First-principles data

With rev-vdW-DF2, we obtain for the WF₆/RuAl(110) adsorption system with a bare substrate (coverage 1.00 × 10¹⁴ cm⁻², molecular state) (remark: partly dissociated, with a bond stretched by over 18%; at best metastable, as a reacted form is lower in r2SCAN+rVV10) a shortest W-Ru bond length between adsorbate and surface of 2.37 angstrom.